Calculated properties

amorphous ternary oxide containing gallium and zinc in a mole ratio of 1 to 5, Zn atom (bonded to 3 O; to 4 O without the defect; 2.28 Å from the defect) at an O vacancy with one H 2.8 Å away (charge -1; as H on metal; the missing O was bonded to 1 Ga and 2 Zn; the metals nearest to the vacant site are Zn at 1.5 Å, Ga at 1.6 Å, Zn at 1.9 Å, Zn at 3.2 Å and Zn at 3.5 Å) | LAK on r2SCAN geometries (remark: such values missed their lab check; a learned potential made the glass; metals trap two of the electrons, and in HSE06 such forms are almost never as stable as charge +1) | quadrupole coupling C_Q of ⁶⁷Zn 46.7 MHz